Simulation summary

Ti-Mn-Co-Rh compound Ti$_8$Mn$_2$Co$_5$Rh in I4/mmm, No. 139 / PET-OMat-S (machine-learned potential) / atomic volume 13 Å3/atom
cadmium mercury sulfide (Cd$_3$HgS$_4$) in Pmn2$_1$, No. 31 / PBEsol / atomic volume 25 Å3/atom
cesium copper bromide (Cs$_4$CuBr$_3$) in Cmmm, No. 65 / PET-MAD-S 1.6 (machine-learned potential) / atomic volume 49 Å3/atom
Pd-Ni-Cu compound PdNi$_4$Cu$_4$ in I4/mmm, No. 139 / r2SCAN+rVV10 / atomic volume 11 Å3/atom
H$_2$HgNBr in Pmma, No. 51 / LDA / atomic volume 15 Å3/atom
molybdenum tungsten osmium telluride (MoWOsTe$_4$) in P$\bar{1}$, No. 2 / PBEsol / atomic volume 25 Å3/atom
barium gold arsenide (BaAu$_4$As$_2$) in C2/m, No. 12 / PBEsol / atomic volume 23 Å3/atom
Eu2BiSb2 in Immm / PET-OMat-S (machine-learned potential) / atomic volume 32 Å3/atom